First-principles data

With rev-vdW-DF2, we obtain for W2SSe2Te (space group P3m1) (P3m1 configuration, 5% heteroatomic pairs) a total energy with respect to the P3m1 configuration with 0% unlike-atom pairs of 0.713 meV atom⁻¹.